Simulation summary

When the (010) surface of tantalum tungsten molybdenum silicide (Ta<sub>2</sub>WMoSi<sub>8</sub>) in Cmm2, no. 35 (t<sub>film</sub> = 12.0 Å) is calculated with DFT-PBEsol, the work function is 4.3 eV.
We ran DFT (r2SCAN) on an As<sub>P</sub><sup>0</sup> center in Al<sub>3</sub>PAsSb in P3m1, no. 156 (24 atoms per supercell, pure elements as reference) and found that its defect formation energy is 0.1 eV.
When the (11-20) surface of wurtzite indium antimonide (t<sub>film</sub> = 7.0 Å) is calculated with PW91, the ionization energy is 4.8 eV. Experiment gives InSb (F-43m) an ionisation energy of 4.9 eV.
We ran DFT (r2SCAN) on a thin film exposing the (001) face of magnesium sulfide (MgS) (around 10 angstroms thick, outermost magnesium swapped out for calcium) and found that its ionization energy is 4.8 eV.
When ordered WS<sub>0.5</sub>Se<sub>1.5</sub> in P2/m, no. 10 is calculated with PBE+D3(BJ), the mean spacing of the layers is 6.329 Å.
We ran hybrid DFT (HSE06) on the (001) surface of rutile TiO2 in P42/mnm (8.8 Å film) and found that its electron affinity is 3.2 eV. Measurements on TiO2 (rutile, P42/mnm) find an electron affinity of 3.9 eV (approximate).
We ran DFT (LDA) on the (010) surface of iron nickel boride (FeNiB<sub>2</sub>) in Pmc2<sub>1</sub>, no. 26 (t<sub>film</sub> = 3.9 Å) (remark: doubtful) and found that its work function is 5.5 eV.
When a Hf<sub>Sc</sub> center in yttrium scandium tantalum oxide (YScTa<sub>2</sub>O<sub>8</sub>) in P2, no. 3 (1 out of 4) is calculated with DFT-PBE (remark: doubtful: the moment doesn't fit the electron count, so bands are partly filled on this k-mesh), the net spin moment of the cell is 0.573 μB and the largest spin moment on one atom is 0.035 μB.
We ran PBE+D3(BJ) on a Va<sub>Se</sub><sup>0</sup> center (site 2 of 6) in a sheet of Bi<sub>3</sub>SbSe<sub>6</sub> (20-atom simulation cell) (remark: doubtful) and found that its electron affinity is 4.6 eV.
We ran DFT-PBE on a nanosheet of ordered Hf<sub>0.25</sub>Zr<sub>0.75</sub>S<sub>3</sub> and found that its electron affinity is 4.9 eV.
We ran DFT (LDA) on the (010) surface of lithium aluminum tantalum oxide (Li<sub>4</sub>AlTaO<sub>6</sub>) in Amm2, no. 38 (t<sub>film</sub> = 15.5 Å) (remark: doubtful: it includes the strain energy of another functional's geometry) and found that its surface energy is 0.8 J/m2.
When CoFe3 in P4/mmm is calculated with PW91, the calculated band gap is 0.0 eV.
When a Br<sub>Se</sub> center in Mg<sub>2</sub>HgS<sub>2</sub>Se in P3m1, no. 156 (1 out of 4) is calculated with PBEsol+D3 (remark: doubtful: it includes the strain energy of another functional's geometry), the substitution energy is 0.4 eV.
We ran DFT-PBE on ordered Na<sub>1.75</sub>Li<sub>0.25</sub>Se in P-43m, no. 215 and found that its mean electron mass is 0.24 m_e.
When platinum nickel silicide (PtNiSi<sub>2</sub>) in P4mm, no. 99 is calculated with DFT-PBE, the volume is 13 Å³/atom.
We ran DFT-PBE on the (10-11) surface of t-tellurium (t<sub>film</sub> = 18.9 Å) and found that its mean distance to the nearest neighbour is 2.866 Å, its distance between the film's outermost nuclei is 16.52 Å and its shortest distance between two atoms is 2.796 Å.
When the (11-20) surface of ZnHgSTe in P3m1, no. 156 (t<sub>film</sub> = 8.6 Å) is calculated with DFT (r2SCAN), the electron affinity is 4.3 eV.
When TiSiC2 in R3m is calculated with DFT-PBEsol, the elastic constant C13 is 101.6 GPa, the elastic constant C33 is 372.1 GPa, the elastic constant C44 is 24.11 GPa and the Poisson's ratio (Hill average) is 0.347.
When Pd2Cd3HgAl2 in Pm is calculated with MACE-MPA-0 (machine-learned potential), the bulk modulus is 55 GPa.
When the (110) surface of Pb<sub>6</sub>S<sub>5</sub>Se in P2/m, no. 10 (t<sub>film</sub> = 11.1 Å) is calculated with DFT-PBE, the surface energy is 0.4 J/m2.
We ran DFT-PBE on the (001) surface of orthorhombic KO<sub>4</sub>Cl (t<sub>film</sub> = 7.3 Å) (remark: doubtful: it includes the strain energy of another functional's geometry) and found that its surface energy is 0.1 J/m2.
When the (0001) surface of alpha-quartz silica in P3<sub>1</sub>21, no. 152 (t<sub>film</sub> = 7.3 Å) is calculated with HSE06@PBE, the calculated band gap is 5.5 eV. As measured, bulk SiO2 (hexagonal, P3121) has a band gap of 8.9 eV (direct).
When lithium sodium carbonate (NaLiCO<sub>3</sub>) in C2/m, no. 12 is calculated with DFT-PBEsol (remark: doubtful: the cell and its end members may not have kept one structure), the energy of mixing from Na2CO3 and Li2CO3 in the C2/m structure is 56.00 meV/atom.
When the (110) surface of barium platinum hydride (Ba<sub>2</sub>PtH<sub>6</sub>) in Cmce, no. 64 (t<sub>film</sub> = 10.9 Å) is calculated with DFT-PBEsol, the distance between the film's outermost nuclei is 10.04 Å and the shortest distance between two atoms is 1.657 Å.
We ran DFT-PBEsol on the (11-20) surface of CdZn4S5 in R3m (3.8 Å film) and found that its ionization energy is 6.2 eV.
When the (110) surface of Ta-Mn-Al compound TaMn<sub>2</sub>Al in Fm-3m, no. 225 (t<sub>film</sub> = 8.4 Å) is calculated with DFT-PBEsol, the work function is 4.7 eV.
We ran DFT-PBE on magnesium cadmium zinc oxide (MgCdZnO<sub>3</sub>) in P3m1, no. 156 and found that its energy of formation is -1.7 eV/atom.
We ran DFT-PBE on the (010) surface of CoNiGeSi in Pmn2<sub>1</sub>, no. 31 (t<sub>film</sub> = 10.5 Å) and found that its work function is 4.7 eV.
When Zn substituting for Ga in Ga2Al5As7 in P1 (1 in 4) is calculated with DFT-PBEsol, the substitution energy is 0.9 eV.
When the (010) surface of ordered CoSi<sub>0.25</sub>Ge<sub>0.75</sub> in Cm, no. 8 (t<sub>film</sub> = 3.6 Å) is calculated with DFT-PBEsol, the mean distance to the nearest neighbour is 2.258 Å, the distance between the film's outermost nuclei is 3.466 Å and the shortest distance between two atoms is 2.191 Å.
When a nanosheet of indium monoselenide (InSe) is calculated with rev-vdW-DF2, the ionization energy is 6.2 eV.
We ran PBE0 on Na2SbNbO6 in R-3 and found that its calculated band gap is 4.7 eV.